crystal; symmetry; theory; maximum integrated spin magnetization within an atomic sphere [Bohr magnetons]; mean spin-splitting energy over the uppermost 1 eV of the occupied bands [eV]; avg. spin splitting (CBM to CBM + 1 eV) [eV]; maximum spin polarisation of the current [%]; altermagnetic stabilisation energy, min E_other − min EAM [meV per magnetic atom]
NbTe2; P63/mmc; r2SCAN+rVV10; 0.54; 0.002; 0.00; 0.0; -0.5